compound	case	theory	remark	result
α-cristobalite SiO2(101) with 4.9 single silanols per nm²	reaction O-H* + Si(nPr)Cl3 → O-SiCl3* + C3H8 (first ligand exchange), 1.63 nm² cell	r²SCAN+rVV10	-	zero-point correction to E_a from the adsorbed state -0.12 eV; ΔE_ZPE of the TS with respect to the separated reactants -0.10 eV; ZPE contribution to the adsorption energy of the precursor state before reaction 0.02 eV; ZPE(separated products) − ZPE(separated reactants) 0.00 eV
H/Ge(001)-(2×1)	reaction Ge2H6(g) + H* → GeH3* + GeH4(g) (exchange with a surface group; the molecule's Ge atom gives one of its own H atoms to the leaving group, and takes the surface's) at a surface Ge atom, 2.56 nm² slab cell	r²SCAN+rVV10	-	zero-point correction to E_a from the adsorbed state -0.10 eV; ΔE_ZPE of the TS with respect to the separated reactants -0.07 eV; ZPE contribution to the adsorption energy of the precursor state before reaction 0.02 eV; ZPE(separated products) − ZPE(separated reactants) -0.01 eV
H-covered Si(001)-2×1, calculated in a cell of four dimers	reaction H* + H* → H2(g) (recombinative desorption) at neighbouring atoms of two dimers in one row (Si-H and Si-H), 1.18 nm² cell	r²SCAN+rVV10	-	zero-point correction to the activation barrier -0.10 eV; ΔZPE of reaction (to separated products) -0.16 eV
Cl-passivated Si(001)-2×1	reaction BH3(g) + Cl* → BH2* + HCl(g) (exchange with a surface group; the two bonds swap partners) at a surface Ge atom next to Si, periodic cell with a 2.36 nm² cross section	r²SCAN+rVV10	-	ΔE_ZPE for the forward barrier from the adsorbed state -0.11 eV; change in zero-point energy from the separated reactants to the transition state 0.00 eV; zero-point vibrational energy (ZPVE) correction to the adsorption energy prior to reaction 0.11 eV; ZPE contribution to ΔE_rxn (separated products relative to separated reactants) -0.01 eV
hydroxylated m-HfO2(-111) with 2.3 terminal and 2.3 bridging OH groups per nm²	reaction O-H* + AlEt3 → O-AlEt2* + C2H6 (first ligand exchange), 1.31 nm² slab cell	r²SCAN+rVV10	other bonds change too	zero-point correction to E_a from the adsorbed state -0.09 eV; ΔE_ZPE of the TS with respect to the separated reactants -0.08 eV; ZPE(separated products) − ZPE(separated reactants) 0.07 eV
bilayer-stepped 4H-SiC(0001), otherwise H-saturated	reaction SiH2(g) + CH3* → CH2(SiH3)* (insertion in a surface bond) at a surface C atom at a step's edge, neighbouring C site occupied by H, cell area 2.62 nm²	r²SCAN+rVV10	-	zero-point correction to E_a from the adsorbed state -0.09 eV
clean GaAs(001)-c(4×4)β	reaction Si2H6(g) → SiH3* + SiH3* (dissociative adsorption) at the two atoms of one dimer (bare As and bare As), the dimer is the middle one of its block, 1.28 nm² cell	r²SCAN+rVV10	-	zero-point correction to E_a from the adsorbed state -0.02 eV; ΔE_ZPE of the TS with respect to the separated reactants 0.01 eV; ZPE contribution to the adsorption energy of the precursor state before reaction 0.03 eV
(0001) surface of β-Si3N4 terminated by NH2 (6.0 nm⁻²) and NH (6.0 nm⁻²)	etch step (*N)HfF3 + H2O(g) → *NH + HfF3(OH)(g) (H2O breaking the last Hf-N back bond; once the site has reacted with 2 HF; Hf in place of the reacting Si atom; the site also has a dative bond to *NH2), periodic slab with a lateral area of 1.50 nm²	r²SCAN+rVV10	-	ZPE(TS) − ZPE(adsorbed reactant) -0.08 eV; ΔE_ZPE of the transition state vs. separated reactants 0.02 eV; zero-point contribution to the adsorption energy of the reactant 0.11 eV; ΔE_ZPE (separated reactants → separated products) -0.02 eV
H-covered Si(001)-2×1, with one Sb atom in the nearest like top site that isn't bonded to the site	reaction H* + H* → H2(g) (recombinative desorption) at the two atoms of one dimer (Si-H and Si-H), Sb not H-terminated, 2.36 nm² slab cell	r²SCAN+rVV10	-	zero-point correction to the activation barrier -0.10 eV; ΔZPE of reaction (to separated products) -0.16 eV
Pt(111) with 0.9×10¹⁴ cm⁻² F adsorbed on the terrace	etch step *PtF + *F → PtF2(g) (the Pt is an adatom, and takes F from the terrace), lateral cell area of 1.07 nm²	r²SCAN+rVV10	its electronic state is in doubt	zero-point correction to the activation barrier -0.01 eV
β-ZrF4(100)	ligand transfer F* + Al(CH3)3 → CH3* + AlF(CH3)2, which hands CH3 to a top Zr atom (originally bonded to 6 F), 1.54 nm² cell	r²SCAN+rVV10	-	zero-point vibrational energy correction to the barrier from the adsorbed state -0.04 eV; ZPVE correction to the saddle-point energy relative to isolated reactants 0.07 eV; zero-point energy contribution to the adsorption energy prior to reaction 0.11 eV; ZPVE correction to ΔE_rxn (separated products relative to separated reactants) -0.01 eV
fluorinated β-Ga2O3 (010) surface with an F coverage of 11.6 nm⁻²	ligand transfer F* + SiBr4 → Br* + SiFBr3, which hands Br to a top Ga atom (originally bonded to 3 F and 2 O), lateral cell area of 1.37 nm²	r²SCAN+rVV10	the saddle covers only part of the step; the surface is metastable, as it has a lower form	zero-point vibrational energy correction to the barrier from the adsorbed state -0.01 eV; ZPVE correction to the saddle-point energy relative to isolated reactants 0.01 eV